Formula  Space group  Case  Functional  Remark  Result
amorphous InGaZnO_x (In/Ga/Zn molar ratio 1/1/2)  -  nearest metal to an H on metal at an O vacancy holding one H (charge +1)  HSE06 on r2SCAN geometries  such values missed their lab check; a learned potential made the glass; some sites include a lasting rearrangement of the glass  maximum absolute ⁷¹Ga quadrupolar coupling constant C_Q among 9 sites where that atom is Ga 18.7 MHz; ⁷¹Ga NMR C_Q magnitude spread (1σ, 9 sites where that atom is Ga) 4.0 MHz
amorphous InGaZnO4 of low density (5.24 g/cm³)  -  O atom (neighbours Zn at 1.95 Å (which has 4 O), Zn at 1.96 Å (3 O), Zn at 2.05 Å (3 O), In at 2.13 Å (5 O); 3.35 Å from the defect) at an O vacancy (charge 0; the missing O was bonded to 1 In and 2 Zn; nearest metals Zn at 1.6 Å, In at 1.8 Å, Zn at 2.1 Å, Zn at 3.8 Å and In at 4.0 Å)  r2SCAN with half a core hole  such values missed their lab check; a learned potential made the glass  O K-edge XAS onset shift vs. the same atom in the defect-free structure -0.25 eV; O K-edge absorption centroid shift relative to the same atom without the defect 0.28 eV
the gas-phase silylation WO2Cl2 + SiH2Cl2 → WO2(SiHCl2)Cl + HCl  -  -  transition-state theory with Eckart tunneling on CCSD(T)//ωB97X-D3(BJ)  not checked against measurements; its basis overbinds saddles with such heavy atoms, so the barrier is probably too low  log10(k∞/cm³ molecule⁻¹ s⁻¹) at 100 °C -39.1; log10(k∞/cm³ molecule⁻¹ s⁻¹) at 200 °C -33.9; log10(k∞/cm³ molecule⁻¹ s⁻¹) at 300 °C -30.5; log10(k∞/cm³ molecule⁻¹ s⁻¹) at 400 °C -28.1
diamond cubic elemental silicon  Fd-3m  (Al(Si) + Se(Si)) complex, q = 0, S = 1/2, approximately C_3v symmetry  hybrid DFT (HSE06)  probably depends on the cell's size  net spin magnetization summed over all Al sites 0.02 electrons; net spin magnetization summed over all Se sites 0.04 electrons; net spin magnetization summed over all Si sites 0.94 electrons
single Zr adatom on the Ru(0001) surface  -  -  RPBE  the same calculation in r2SCAN+rVV10 missed its lab check on barriers  activation energy for adatom hopping along the easiest direction 0.361 eV
interstitial W atom in organosilicate glass (SiCOH) with CH3:Si = 1:1  -  charge state +1, EF at midgap, averaged over the lowest-energy site of each cell  DD-PBE0 on r2SCAN geometries  not checked against measurements; the glass is a bond-switching model  solution energy relative to a free W atom -1.92 eV
Mn at the Σ3(110) twist GB in bcc Mo  -  dopant on Mo site, 1.19 dopant atoms/nm²  PBEsol + Landauer transport  the same calculation in r2SCAN missed its lab check on pure metals' clean boundaries; the functionals differ widely on the added resistance; what a magnetic solute adds depends strongly on the functional; the functionals differ on the solute's moment; may not be converged  spin-up RA product 1.62 fΩ m²; AR_↓ 1.57 fΩ m²
cassiterite (tin(IV) oxide)  -  (N(O) + Zn(Sn)) complex, most stable geometry for each charge state  DD-r2SCAN  not checked against measurements  minimum principal component of the elastic dipole tensor, charge state +3, Fermi level at the valence band maximum (positive for expansion) 1.2 eV; intermediate principal double-force moment of the defect (elastic dipole, positive = expansive), charge +3, Fermi level at the top of the valence band 11.8 eV; highest principal component of the elastic dipole tensor, P_max (charge state +3, Fermi level at the valence band maximum, positive for expansion of the host) 19.1 eV